{"formula": "Ga2Al3N5", "sg": "R3m, no. 160", "case": "neutral N_i, 40-atom cell", "xc": "r2SCAN+D3(BJ)-ATM", "cell spin magnetic moment [μ_B]": 1, "highest spin magnetic moment among all atomic sites [μ_B]": 0.416}
{"formula": "U2Ir2In", "sg": "P4/mbm", "case": "Cd substituting for In, 1 in 6", "xc": "DFT (PBEsol)", "remark": "doubtful", "cell spin magnetic moment [μ_B]": 4.408}
{"formula": "YTlSeTe", "sg": "R3m, no. 160", "case": "Zr_Y, 1 in 7", "xc": "DFT-LDA", "remark": "doubtful: the moment doesn't fit the electron count, so bands are partly filled on this k-mesh", "cell spin magnetic moment [μ_B]": 0.502, "highest spin magnetic moment among all atomic sites [μ_B]": 0.293}
{"formula": "K2TlFeO4", "sg": "I-4, no. 82", "case": "Pb_Fe, 1 in 4", "xc": "LAK", "remark": "not the ground state", "cell spin magnetic moment [μ_B]": 14.07, "highest spin magnetic moment among all atomic sites [μ_B]": 3.987}
{"formula": "VP2O7", "sg": "P1, no. 1", "case": "S_O (site 2 of 4), 1 in 28", "xc": "DFT-LDA", "cell spin magnetic moment [μ_B]": 4, "highest spin magnetic moment among all atomic sites [μ_B]": 1.103}
{"formula": "CsFeGaF6", "sg": "P312, no. 149", "case": "neutral V_F, 27-atom cell", "xc": "DFT (PBEsol)", "cell spin magnetic moment [μ_B]": 13, "highest spin magnetic moment among all atomic sites [μ_B]": 3.663}
{"formula": "RaO", "sg": "Fm-3m", "case": "yttrium-on-radium substitution, 1-in-16 replacement", "xc": "MS-B86bl", "remark": "doubtful: the moment doesn't fit the electron count, so bands are partly filled on this k-mesh", "cell spin magnetic moment [μ_B]": 0.777, "highest spin magnetic moment among all atomic sites [μ_B]": 0.025}
{"formula": "HgGa2Se3Te", "sg": "P1, no. 1", "case": "Ag_Hg, 1 in 5", "xc": "DFT (r2SCAN)", "cell spin magnetic moment [μ_B]": 0.923, "highest spin magnetic moment among all atomic sites [μ_B]": 0.205}
{"formula": "Ge7Si7C2", "sg": "Cm, no. 8", "case": "neutral H_i, 32-atom cell", "xc": "DFT (PBEsol)", "remark": "doubtful: it relaxed to a cell whose proportions differ from the given one's by over 8%", "cell spin magnetic moment [μ_B]": 0.497, "highest spin magnetic moment among all atomic sites [μ_B]": 0.080}
{"formula": "beta-BiTaO4", "case": "Co_Ta (site 1 of 2), 1 in 4", "xc": "r2SCAN+rVV10", "cell spin magnetic moment [μ_B]": 2, "highest spin magnetic moment among all atomic sites [μ_B]": 0.969}
{"formula": "MgZn3S4", "sg": "Cm, no. 8", "case": "Ga_Zn (site 1 of 3), 1 in 12", "xc": "r2SCAN+D4", "remark": "doubtful: the moment doesn't fit the electron count, so bands are partly filled on this k-mesh", "cell spin magnetic moment [μ_B]": 0.778, "highest spin magnetic moment among all atomic sites [μ_B]": 0.210}
{"formula": "Ca2MnSnSe4", "sg": "P2/m", "case": "neutral O interstitial, 32-atom cell", "xc": "DFT (PBEsol)", "cell spin magnetic moment [μ_B]": 18, "highest spin magnetic moment among all atomic sites [μ_B]": 4.315}
{"formula": "orthorhombic SiS2", "sg": "Ibam", "case": "Rh substituting for Si, 25% Rh", "xc": "HLE17", "cell spin magnetic moment [μ_B]": 0.989, "highest spin magnetic moment among all atomic sites [μ_B]": 0.489}
{"formula": "K2MgC2O6", "sg": "R-3m", "case": "neutral H interstitial, 33-atom cell", "xc": "DFT (PBEsol)", "cell spin magnetic moment [μ_B]": 1}
{"formula": "Ba3ScTi2O9", "sg": "P-3m1, no. 164", "case": "neutral Sc_Ti, 30-atom cell", "xc": "PBEsol+U", "remark": "doubtful", "cell spin magnetic moment [μ_B]": 0.181}
{"formula": "Rb2AcLaS4", "sg": "P2/m, no. 10", "case": "As_S (next to 2 Ac, 1 La and 3 Rb), 1 in 16", "xc": "DFT (r2SCAN)", "cell spin magnetic moment [μ_B]": 1}
{"formula": "NaPb2O6I", "sg": "P2_1/c, no. 14", "case": "P_O (site 1 of 3), 1 in 24", "xc": "DFT (PBEsol)", "cell spin magnetic moment [μ_B]": 1, "highest spin magnetic moment among all atomic sites [μ_B]": 0.331}
{"formula": "hafnon (HfSiO4)", "case": "Cd_Si, 1 in 6", "xc": "PBEsol+SOC", "cell spin magnetic moment [μ_B]": 1.999, "highest spin magnetic moment among all atomic sites [μ_B]": 0.393, "maximum on-site orbital magnetic moment (absolute value) [μ_B]": 0.007}
{"formula": "Al8PAs3Sb4", "sg": "Pm, no. 6", "case": "neutral V_Al (site 5 of 8), 32-atom cell", "xc": "SOGGA", "remark": "doubtful", "cell spin magnetic moment [μ_B]": 0.442, "highest spin magnetic moment among all atomic sites [μ_B]": 0.068}
{"formula": "GaAl3N4", "sg": "P-4m2, no. 115", "case": "neutral V_N (next to 2 Al and 2 Ga), 32-atom cell", "xc": "hybrid DFT (HSE06)", "remark": "doubtful", "cell spin magnetic moment [μ_B]": 0.250, "highest spin magnetic moment among all atomic sites [μ_B]": 0.048}
{"formula": "MnCo4Ga3", "sg": "R-3m, no. 166", "case": "neutral V_Co (8-fold site), 32-atom cell", "xc": "DFT (r2SCAN)", "remark": "doubtful", "cell spin magnetic moment [μ_B]": 23.98}
{"formula": "Cs2LiSb", "sg": "Cmcm, no. 63", "case": "Ge_Sb, 1 in 8", "xc": "DFT (PBEsol)", "cell spin magnetic moment [μ_B]": 1, "highest spin magnetic moment among all atomic sites [μ_B]": 0.281}
{"formula": "ScCu2O4", "sg": "C2/c, no. 15", "case": "La_Sc, 1 in 4", "xc": "DFT (r2SCAN)", "cell spin magnetic moment [μ_B]": 3.999}
{"formula": "MnBiVO5", "sg": "P1, no. 1", "case": "Ag_Mn, 1 in 4", "xc": "mTASK", "cell spin magnetic moment [μ_B]": 4, "highest spin magnetic moment among all atomic sites [μ_B]": 4.656}